Simulation summary

polar orthorhombic (Pca21) Hf$_{0.5}$Zr$_{0.5}$O$_2$ with Lu on 6.25% of the cation sites and Ta on 6.25% of the cation sites, no applied stress, one quasirandom Hf$_{14}$Zr$_{14}$Lu$_2$Ta$_2$O$_{64}$ supercell, lowest-energy route found for polarity inversion of 32 f.u., path unconstrained by DFT-r2SCAN (remark: not checked against measurements; its saddle is one of uniform reversal) -> switching barrier 51.7 meV per formula unit
α-phase Al$_2$O$_3$(0001) surface after hydroxylation, with an areal density of bridging OH of 15.3 nm⁻², reaction O-H* + Al(OiPr)3 → O-Al(OiPr)2* + iPrOH (first ligand exchange), periodic surface cell, 1.37 nm² by RPBE//r2SCAN+rVV10 (remark: r2SCAN+rVV10 missed its lab check on barriers) -> activation barrier (from the adsorbed state) 0.35 eV, transition-state energy (relative to the separated reactants) -0.59 eV
asymmetric 40.5° grain boundary (5 -14 3)/(-5 -13 6) (Σ23) in bcc Ta by PBEsol + Landauer transport (remark: the same calculation in r2SCAN missed its lab check) -> specific resistance 0.809 fΩ m², mean electron reflection probability (incident from the (5 -14 3) grain) 59.3 %, mean electron reflection probability (incident from the (-5 -13 6) grain) 58.9 %, Landauer conductance per area 0.7304 ×10¹⁵ S/m²
[Si(H$_3$SiO$_4$)$_2$(OH)$_2$](aq), tetrahedral, singlet, ligand bound by 2 O, protonated at O ×6; ligand, in any protonation state: silicate by ωB97M-V/SMD//B3LYP-D4 with no outer waters -> Wiberg bond order from Si to the ligand's O 0.70, Wiberg bond order from Si to hydroxide 0.77
interstitial Y atom in amorphous hydrogenated silicon nitride, a-SiN:H, containing 20 at.% H, net charge 0, mean of per-cell minimum-energy sites by DD-PBE0 on r2SCAN geometries (remark: not checked against measurements; the glass is a bond-switching model; the guest binds to a flaw of the glass in some cells) -> solution energy (against a free Y atom) -4.70 eV
4H-SiC (P6$_3$mc, hexagonal), B incorporated on the C sublattice complexed with the C self-interstitial, 4H polytype, charge 0, spin 1/2, on the quasi-cubic site of C, about Cs symmetry, nucleus: B with 1 C at 1.39 Å and 2 Si at 1.87 to 1.90 Å, part of the defect, 1.39 Å from the atom with the most spin by DFT-HSE06 (remark: this charge is never the stable one) -> quadrupole coupling eQVzz/h of ¹¹B 5.45 MHz, field-gradient asymmetry η 0.32, net spin on the atom (in its Voronoi cell) 0.073 electrons, net s spin on the atom (in its PAW sphere) -0.002 electrons, net p spin on the atom (in its PAW sphere) 0.038 electrons
vitreous Hf$_2$Si$_2$O$_5$N$_2$, reaction Si-O + H2O → Si-OH + H-O of one molecule with one Si-O bond, at a single typical bond 1.59 Å long, where the attacked silicon has 4 Si–O bonds and the leaving oxygen has 1 O–Si and 1 O–Hf bonds 129° apart by transition-state theory on r2SCAN+rVV10 (remark: not checked against measurements; a learned potential made the glass; other bonds change too; the search is unsure in glasses with a metal; the attacked bond doesn't fully break; no tunnelling or back reaction) -> log10 of the rate per bond in s⁻¹ (in equilibrium with the gas at 1 bar, 400 °C) -10.5, log10 of the rate per bond in s⁻¹ (in equilibrium with the gas at 1 bar, 900 °C) -4.1
subsurface H (interstitial) at stepped Mo(321), H adlayer at 10.8 at./nm² (6 at./cell), most weakly held atom buried at its energetically preferred site no more than 2.15 Å down, rest of the layer still on the surface by rev-vdW-DF2 -> vibrational frequency of H in the fixed host (lowest of three modes) 761 cm⁻¹, vibrational frequency of H in the fixed host (middle of three modes) 1464 cm⁻¹, vibrational frequency of H in the fixed host (highest of three modes) 1758 cm⁻¹